DFT (r2SCAN) run on Rh2CoTi3 (P4/mmm) finished: nearest neighbours (Ti–Co) = 2.60 Å, nearest neighbours (Ti–Rh) = 2.66 Å
DFT (r2SCAN) run on Ba2SrIn (P4/mmm) finished: nearest neighbours (Ba–In) = 3.64 Å, nearest neighbours (Sr–Sr) = 4.34 Å
DFT (r2SCAN) run on B2 AuCd (Pm-3m) finished: nearest neighbours (Au–Cd) = 2.90 Å
r²SCAN+rVV10 run on SnSrI4 (C2/m) finished: nearest neighbours (Sn–I) = 3.18 Å, nearest neighbours (Sr–I) = 3.26 Å
DFT (r2SCAN) run on MnY2SrN4 (Cmcm) finished: nearest neighbours (Mn–N) = 1.79 Å, nearest neighbours (Y–N) = 2.32 Å, nearest neighbours (Sr–N) = 2.83 Å
DFT (r2SCAN) run on Rh4Mg7La3 (C2/m) finished: nearest neighbours (Mg–Rh) = 2.67 Å, nearest neighbours (La–Rh) = 2.90 Å
DFT (r2SCAN) run on PdCa2Si2 (C2/m) finished: nearest neighbours (Si–Si) = 2.41 Å, nearest neighbours (Pd–Si) = 2.52 Å, nearest neighbours (Ca–Si) = 3.03 Å
r²SCAN+rVV10 run on C5H6S4 (C2/c) finished: nearest neighbours (C–H) = 1.08 Å, nearest neighbours (C–C) = 1.38 Å, nearest neighbours (C–S) = 1.68 Å
DFT (r2SCAN) run on Ga9Ag2Mg3 (Immm) finished: nearest neighbours (Ga–Ga) = 2.49 Å, nearest neighbours (Ag–Ga) = 2.70 Å, nearest neighbours (Mg–Ag) = 3.01 Å, nearest neighbours (Mg–Ga) = 3.02 Å
r²SCAN+rVV10 run on C8H6O5Zn (C2/c) finished: nearest neighbours (H–O) = 0.99 Å, nearest neighbours (H–C) = 1.08 Å, nearest neighbours (C–O) = 1.27 Å, nearest neighbours (C–C) = 1.38 Å, nearest neighbours (Zn–O) = 1.95 Å
DFT (r2SCAN) run on LiSrLaTi3O9 (P3m1) finished: nearest neighbours (Ti–O) = 1.85 Å, nearest neighbours (Li–O) = 2.09 Å, nearest neighbours (La–O) = 2.59 Å, nearest neighbours (Sr–O) = 2.67 Å
DFT (r2SCAN) run on PdCu2Ge (Fmmm) finished: nearest neighbours (Cu–Ge) = 2.50 Å, nearest neighbours (Pd–Ge) = 2.55 Å, nearest neighbours (Cu–Cu) = 2.60 Å
DFT (r2SCAN) run on Sc2Ni17C3 (R-3m) finished: nearest neighbours (Ni–C) = 1.79 Å, nearest neighbours (Ni–Ni) = 2.37 Å, nearest neighbours (Sc–C) = 2.40 Å
DFT (r2SCAN) run on CuRh2Ni3 (Fddd) finished: nearest neighbours (Ni–Cu) = 2.54 Å, nearest neighbours (Ni–Rh) = 2.55 Å
r²SCAN+U run on Co3Ba2F10 (C2/m) finished: nearest neighbours (Co–F) = 1.97 Å, nearest neighbours (Ba–F) = 2.62 Å
DFT (r2SCAN) run on IrFeCr2 (Pmmm) finished: nearest neighbours (Cr–Cr) = 2.60 Å, nearest neighbours (Fe–Ir) = 2.60 Å
r²SCAN+rVV10 run on Rb6IBr5 (C2/m) finished: nearest neighbours (Rb–Br) = 3.36 Å, nearest neighbours (Rb–I) = 3.57 Å
r²SCAN+rVV10 run on UI2Br4 (P-1) finished: nearest neighbours (U–Br) = 2.63 Å, nearest neighbours (U–I) = 2.85 Å
DFT (r2SCAN) run on NiTi3C (Cmcm) finished: nearest neighbours (Ti–C) = 2.11 Å, nearest neighbours (Ti–Ni) = 2.49 Å
DFT (r2SCAN) run on RhCoTa2Ge2 (Pm) finished: nearest neighbours (Ta–Co) = 2.42 Å, nearest neighbours (Co–Ge) = 2.43 Å, nearest neighbours (Ta–Rh) = 2.52 Å
DFT (r2SCAN) run on CuPt2Pd3 (P4/mmm) finished: nearest neighbours (Pd–Cu) = 2.61 Å, nearest neighbours (Pd–Pd) = 2.76 Å, nearest neighbours (Pt–Pt) = 2.76 Å
DFT (r2SCAN) run on Au6Sr12N (R-3) finished: nearest neighbours (Sr–N) = 2.66 Å, nearest neighbours (Sr–Au) = 3.03 Å
r²SCAN+rVV10 run on OsOF4 (P212121) finished: nearest neighbours (Os–O) = 1.64 Å, nearest neighbours (Os–F) = 1.85 Å
DFT (r2SCAN) run on Al3Sc2Y (P4/mmm) finished: nearest neighbours (Sc–Al) = 2.92 Å, nearest neighbours (Y–Al) = 3.12 Å
DFT (r2SCAN) run on Rh2CrGe (I4/mmm) finished: nearest neighbours (Rh–Cr) = 2.64 Å, nearest neighbours (Rh–Ge) = 2.64 Å
DFT (r2SCAN) run on Zn9Cu3Zr2 (Cmcm) finished: nearest neighbours (Cu–Zn) = 2.41 Å, nearest neighbours (Zr–Zn) = 2.89 Å
DFT (r2SCAN) run on Al2AuSr (Cmcm) finished: nearest neighbours (Au–Al) = 2.61 Å, nearest neighbours (Sr–Al) = 3.21 Å, nearest neighbours (Sr–Au) = 3.30 Å
DFT (r2SCAN) run on Ta6Bi2O19 (P63/mcm) finished: nearest neighbours (Ta–O) = 1.91 Å, nearest neighbours (Bi–O) = 2.25 Å
DFT (r2SCAN) run on BaCuCO3F2 (P63/m) finished: nearest neighbours (C–O) = 1.28 Å, nearest neighbours (Cu–F) = 1.89 Å, nearest neighbours (Ba–F) = 2.88 Å
DFT (r2SCAN) run on BiAu4Mn (P4/mmm) finished: nearest neighbours (Au–Au) = 2.78 Å, nearest neighbours (Mn–Au) = 2.83 Å, nearest neighbours (Au–Bi) = 3.12 Å
r²SCAN+rVV10 run on TcTlLiCl6 (P-31c) finished: nearest neighbours (Tc–Cl) = 2.36 Å, nearest neighbours (Li–Cl) = 2.52 Å, nearest neighbours (Tl–Cl) = 3.12 Å
DFT (r2SCAN) run on Al3Cu2La (Cmcm) finished: nearest neighbours (Cu–Al) = 2.45 Å, nearest neighbours (La–Al) = 3.25 Å